Simulation summary

Within r²SCAN-D4//ωB97X-D3(BJ), gaseous EtCHO (name: propanal) is found to have a first adiabatic ionization energy of 9.58 eV. gaseous GaH(NH2)2 (name: diamidohydridogallium) was studied in PBE0-D3(BJ)//ωB97X-D3(BJ) (remark: not checked against measurements), where its first adiabatic ionization energy equals 8.75 eV. Within PBE0-D3(BJ)//ωB97X-D3(BJ), gaseous GaMe2(nPr) (name: dimethyl(propyl)gallium) (remark: not checked against measurements) is found to have a first adiabatic ionization energy of 7.89 eV. Within B2GP-PLYP-D3(BJ)//ωB97X-D3(BJ), gaseous RuFCl2 (name: dichlorofluororuthenium) (remark: not checked against measurements; an electronic state is unsure; a ground state's spin is unsure) is found to have a first adiabatic ionization energy of 9.63 eV. Within B2GP-PLYP-D3(BJ)//ωB97X-D3(BJ), gaseous OsO2 (name: osmium dioxide) (remark: not checked against measurements) is found to have a first adiabatic ionization energy of 9.78 eV, a vertical first electron affinity of 2.56 eV and an AEA of 2.82 eV. Within B2GP-PLYP-D3(BJ)//ωB97X-D3(BJ), gaseous IrClBr2 (name: dibromochloroiridium) (remark: not checked against measurements; a ground state's spin is unsure) is found to have a first adiabatic ionization energy of 9.08 eV, an AEA of 3.32 eV and an anion VDE of 3.55 eV. gaseous GaMe2F (name: fluorodimethylgallium) was studied in r²SCAN-D4//ωB97X-D3(BJ) (remark: not checked against measurements), where its first adiabatic ionization energy equals 9.34 eV, its AEA equals 0.29 eV and its anion VDE equals 1.21 eV. gaseous BH(NHMe) (name: hydrido(methylamido)boron) was studied in ωB97M-V//ωB97X-D3(BJ) (remark: not checked against measurements), where its first adiabatic ionization energy equals 6.50 eV. Within ωB97M-V//ωB97X-D3(BJ), gaseous CuCl (name: copper monochloride) (remark: not checked against measurements) is found to have a first adiabatic ionization energy of 10.04 eV, a vertical first electron affinity of 1.23 eV, an AEA of 1.28 eV and an anion VDE of 1.40 eV. gaseous HCl (name: hydrogen chloride) was studied in ωB97M-V//ωB97X-D3(BJ) (remark: not checked against measurements), where its first adiabatic ionization energy equals 12.63 eV. gaseous Sn(NH2)2 (name: diamidotin) was studied in B2GP-PLYP-D3(BJ)//ωB97X-D3(BJ) (remark: not checked against measurements), where its first adiabatic ionization energy equals 8.45 eV, its AEA equals 0.04 eV and its anion VDE equals 0.51 eV. Within CCSD(T)//ωB97X-D3(BJ), gaseous W(CO)2(N2) (name: dicarbonyl(dinitrogen)tungsten) (remark: not checked against measurements; a large triples correction) is found to have a first adiabatic ionization energy of 7.60 eV. gaseous TaCl3(NSi2H6) (name: trichloro(disilylamido)tantalum) was studied in ωB97M-V//ωB97X-D3(BJ) (remark: not checked against measurements), where its first adiabatic ionization energy equals 6.49 eV. gaseous ZnClI (name: chloroiodozinc) was studied in PBE0-D3(BJ)//ωB97X-D3(BJ) (remark: not checked against measurements), where its first adiabatic ionization energy equals 9.92 eV and its AEA equals 1.27 eV. Within r²SCAN-D4//ωB97X-D3(BJ), gaseous Co(C2H4) (name: (ethylene)cobalt) (remark: not checked against measurements; a ground state's spin is unsure) is found to have a first adiabatic ionization energy of 6.41 eV, a vertical first electron affinity of 0.47 eV, an AEA of 0.51 eV and an anion VDE of 0.51 eV. gaseous SiH(PH3) (name: hydrido(phosphine)silicon) was studied in ωB97M-V//ωB97X-D3(BJ) (remark: not checked against measurements), where its first adiabatic ionization energy equals 6.75 eV. gaseous Se(NH2)(NEtMe) (name: amido(ethylmethylamido)selenium) was studied in PBE0-D3(BJ)//ωB97X-D3(BJ) (remark: not checked against measurements; the ion is at best metastable), where its first adiabatic ionization energy equals 7.13 eV, its EA_ad (anion is a loosely bound fragment complex) equals -0.04 eV and its vertical photodetachment energy of the anion (loosely associated fragments) equals 2.09 eV. Within B2GP-PLYP-D3(BJ)//ωB97X-D3(BJ), gaseous ReMe (name: methylrhenium) (remark: not checked against measurements) is found to have a first adiabatic ionization energy of 7.15 eV, a vertical first electron affinity of 0.35 eV, an AEA of 0.46 eV and an anion VDE of 0.65 eV. gaseous Fe(CO)4(CNMe) (name: tetracarbonyl(methyl isocyanide)iron) was studied in ωB97M-V//ωB97X-D3(BJ) (remark: not checked against measurements; far from the other functionals; the double hybrid and the other functionals disagree), where its first adiabatic ionization energy equals 6.50 eV. Within PBE0-D3(BJ)//ωB97X-D3(BJ), gaseous PI3 (name: phosphorus triiodide) (remark: not checked against measurements) is found to have a first adiabatic ionization energy of 8.52 eV, a vertical first electron affinity of 1.19 eV, an AEA of 2.09 eV and an anion VDE of 3.05 eV. Within ωB97M-V//ωB97X-D3(BJ), gaseous Ir(NMe2) (name: (dimethylamido)iridium) (remark: not checked against measurements; a ground state's spin is unsure) is found to have a first adiabatic ionization energy of 7.28 eV. Within r²SCAN-D4//ωB97X-D3(BJ), gaseous RuCl2Br (name: bromodichlororuthenium) (remark: not checked against measurements; a ground state's spin is unsure) is found to have a first adiabatic ionization energy of 9.11 eV. Within ωB97M-V//ωB97X-D3(BJ), gaseous AsH2Br (name: bromoarsine) (remark: not checked against measurements) is found to have a first adiabatic ionization energy of 9.64 eV, an AEA of 1.09 eV and an anion VDE of 2.41 eV. gaseous SiCl2Br (name: bromodichlorosilyl radical) was studied in B2GP-PLYP-D3(BJ)//ωB97X-D3(BJ), where its first adiabatic ionization energy equals 7.74 eV. gaseous GaCl2(NHtBu) (name: (tert-butylamido)dichlorogallium) was studied in B2GP-PLYP-D3(BJ)//ωB97X-D3(BJ) (remark: not checked against measurements; the ion is at best metastable), where its first adiabatic ionization energy equals 8.67 eV. gaseous GeOBr2 (name: dibromooxogermanium) was studied in ωB97M-V//ωB97X-D3(BJ) (remark: not checked against measurements), where its first adiabatic ionization energy equals 9.95 eV, its vertical first electron affinity equals 1.32 eV, its AEA equals 2.68 eV and its anion VDE equals 3.79 eV. gaseous AlCl2(PMe3) (name: dichloro(trimethylphosphine)aluminium) was studied in ωB97M-V//ωB97X-D3(BJ) (remark: not checked against measurements), where its first adiabatic ionization energy equals 5.53 eV. gaseous BH2(NHMe) (name: (methylamino)borane) was studied in PBE0-D3(BJ)//ωB97X-D3(BJ) (remark: not checked against measurements), where its first adiabatic ionization energy equals 9.60 eV. Within ωB97M-V//ωB97X-D3(BJ), gaseous SiOF (name: fluorooxosilicon) is found to have a first adiabatic ionization energy of 10.07 eV. Within B2GP-PLYP-D3(BJ)//ωB97X-D3(BJ), gaseous ZnMe2(SMe2) (name: (dimethyl sulfide)dimethylzinc) (remark: not checked against measurements) is found to have a first adiabatic ionization energy of 7.65 eV. Within ωB97M-V//ωB97X-D3(BJ), gaseous MoCl4(NCO) (name: tetrachloro(isocyanato)molybdenum) (remark: not checked against measurements) is found to have a first adiabatic ionization energy of 9.19 eV. Within B2GP-PLYP-D3(BJ)//ωB97X-D3(BJ), gaseous ZnO (name: zinc monoxide) (remark: not checked against measurements; the neutral has a lower form) is found to have a first adiabatic ionization energy of 8.90 eV and a vertical first electron affinity of 2.10 eV.